trigonal Sn2ZnNi (#164), under biaxial strain of -2% in the (0001) plane; DFT (r2SCAN) (remark: doubtful); ΔE vs. the undeformed cell 8.770 meV per atom
GeSi3O8 (Pmmm), +1.6% biaxial strain in the (001) plane; rigid-ion Morse (force field); ΔE vs. the undeformed cell 8.949 meV per atom; mean in-plane stress σ_∥ (positive = tensile) 10.10 GPa
trigonal ordered Cd0.5Hg0.5Se (#156), +2.4% [1-100] uniaxial strain; Stillinger-Weber (force field); ΔE vs. the undeformed cell 3.287 meV per atom; uniaxial stress σ (positive in tension) 1.581 GPa
HfZr3O8 (C222), +0.75% biaxial strain in the (001) plane; DFT-PBE; ΔE vs. the undeformed cell 0.853 meV per atom; mean in-plane stress σ_∥ (positive = tensile) 1.281 GPa
tetragonal Ga2MgGeN4 (#82), under biaxial strain of +0.75% in the (001) plane; PET-OMat-S (machine-learned potential); ΔE vs. the undeformed cell 0.999 meV per atom; mean in-plane stress σ_∥ (positive = tensile) 1.760 GPa
TaMoCo2 (Cmmm), +3.6% shear strain between [001] and [100]; revTPSS; ΔE vs. the undeformed cell 1.565 meV per atom; shear component of the stress tensor 1.014 GPa
tetragonal ordered CsCl0.2Br0.8 (#87), [100], [001] shear strain component = +4.5%; PET-OMat-S (machine-learned potential); ΔE vs. the undeformed cell 1.062 meV per atom; shear component of the stress tensor 0.154 GPa
high quartz (silicon dioxide), under biaxial strain of -1.2% in the (0001) plane; Tersoff (force field); ΔE vs. the undeformed cell 1.333 meV per atom; mean in-plane stress σ_∥ (positive = tensile) -1.242 GPa
cubic ordered Cd0.5Zn0.5Al2O4 (#216), +1.5% [110] uniaxial strain; DFT-PBE; ΔE vs. the undeformed cell 1.449 meV per atom; uniaxial stress σ (positive in tension) 3.159 GPa
CsRbO (F-43m), -1.5% biaxial strain in the (001) plane, other dimensions held; DFT (r2SCAN); ΔE vs. the undeformed cell 3.292 meV per atom; mean in-plane stress σ_∥ (positive = tensile) -1.179 GPa
zinc-blende indium(III) arsenide, +2% [111] uniaxial strain; DFT (r2SCAN); ΔE vs. the undeformed cell 3.254 meV per atom; uniaxial stress σ (positive in tension) 1.813 GPa
orthorhombic Mo6W (#69), under biaxial strain of +2.25% in the (001) plane; PET-OMat-S (machine-learned potential); ΔE vs. the undeformed cell 19.74 meV per atom; mean in-plane stress σ_∥ (positive = tensile) 8.518 GPa
orthorhombic Ti2LaKO6 (#25), +1.2% [001] uniaxial strain; DFT-PBE; ΔE vs. the undeformed cell 0.157 meV per atom; uniaxial stress σ (positive in tension) 0.633 GPa
trigonal ordered In0.5Al0.5N (#156), under biaxial strain of +4.5% in the (0001) plane; DFT-PBEsol; ΔE vs. the undeformed cell 43.98 meV per atom; mean in-plane stress σ_∥ (positive = tensile) 11.34 GPa
rhombohedral Bi2Te3 (bismuth(III) telluride) (#166), under biaxial strain of +0.8% in the (0001) plane; PET-OMAD-S+D3(BJ) (machine-learned potential); ΔE vs. the undeformed cell 0.494 meV per atom; mean in-plane stress σ_∥ (positive = tensile) 0.289 GPa
trigonal ordered CuIn0.5Ga0.5O2 (#164), +1% [0001] uniaxial strain; DFT-PBEsol; ΔE vs. the undeformed cell 1.211 meV per atom; uniaxial stress σ (positive in tension) 3.231 GPa
GeTe (germanium monotelluride), two-dimensional crystal, biaxial in-plane strain ε = -1%; WC; ΔE vs. the undeformed cell 1.975 meV per atom; average in-plane stress (tensile positive) -0.747 N/m
LaYTa2O8 (P2), +1.6% uniaxial strain along [001], other dimensions held; DFT-PBEsol; ΔE vs. the undeformed cell 2.622 meV per atom; uniaxial stress σ (positive in tension) 4.465 GPa
rhombohedral Fe2O3 (iron sesquioxide) (#167), (0001) in-plane biaxial strain of -4.5%, no out-of-plane cell relaxation; rigid-ion Morse (force field); ΔE vs. the undeformed cell 72.40 meV per atom; mean in-plane stress σ_∥ (positive = tensile) -29.81 GPa
zinc-blende AlAs (F-43m), -4.5% biaxial strain in the (110) plane; DFT (LDA); ΔE vs. the undeformed cell 44.89 meV per atom; mean in-plane stress σ_∥ (positive = tensile) -7.269 GPa
rhombohedral ordered Ge0.75Si0.25 (#166), under biaxial strain of +0.5% in the (0001) plane; PET-MAD-S 1.6 (machine-learned potential); ΔE vs. the undeformed cell 0.535 meV per atom; mean in-plane stress σ_∥ (positive = tensile) 0.766 GPa
rhombohedral ordered Al0.5Ga1.5O3 (#146), under biaxial strain of -1.5% in the (0001) plane; GFN1-xTB (tight binding); ΔE vs. the undeformed cell 4.496 meV per atom; mean in-plane stress σ_∥ (positive = tensile) -4.763 GPa
orthorhombic ordered TlGaSe0.5Te1.5 (#42), under biaxial strain of +1% in the (100) plane; DFT (LDA); ΔE vs. the undeformed cell 1.044 meV per atom; mean in-plane stress σ_∥ (positive = tensile) 0.583 GPa
orthorhombic MoW2Si6 (#21), under biaxial strain of -1% in the (010) plane; PET-OMAD-S (machine-learned potential); ΔE vs. the undeformed cell 3.901 meV per atom; mean in-plane stress σ_∥ (positive = tensile) -4.794 GPa
MnFeNi2P2 (Pmn21), +1% uniaxial strain along [100]; PET-OMat-S (machine-learned potential); ΔE vs. the undeformed cell 0.561 meV per atom; uniaxial stress σ (positive in tension) 1.623 GPa
rhombohedral GaScO3 (#155), under biaxial strain of +2% in the (0001) plane; CHGNet 0.3.0 (machine-learned potential); ΔE vs. the undeformed cell 9.049 meV per atom; mean in-plane stress σ_∥ (positive = tensile) 6.403 GPa
rhombohedral In2Sc2YN5 (#160), under biaxial strain of -1% in the (0001) plane; PET-MAD-S 1.6 (machine-learned potential); ΔE vs. the undeformed cell 3.318 meV per atom; mean in-plane stress σ_∥ (positive = tensile) -4.338 GPa
GaAlAsSb (P3m1), +2% biaxial strain in the (0001) plane, other dimensions held; PET-OMAD-S (machine-learned potential); ΔE vs. the undeformed cell 8.415 meV per atom; mean in-plane stress σ_∥ (positive = tensile) 2.555 GPa
monoclinic NbTaO5 (#6), under biaxial strain of -1.2% in the (010) plane; SevenNet-0+D3(BJ) (machine-learned potential); ΔE vs. the undeformed cell 6.999 meV per atom; mean in-plane stress σ_∥ (positive = tensile) -6.906 GPa
2H-tin(IV) sulfide (#164), under biaxial strain of +0.5% in the (0001) plane; PBE+D3(BJ); ΔE vs. the undeformed cell 0.442 meV per atom; mean in-plane stress σ_∥ (positive = tensile) 0.718 GPa
LaTaN2O (Fmmm), +2% uniaxial strain along [010], other dimensions held; DFT (r2SCAN); ΔE vs. the undeformed cell 5.704 meV per atom; uniaxial stress σ (positive in tension) 7.146 GPa
monoclinic ZnSnMg6Se8 (#12), under biaxial strain of -2% in the (001) plane; DFT-PBE; ΔE vs. the undeformed cell 6.669 meV per atom; mean in-plane stress σ_∥ (positive = tensile) -2.512 GPa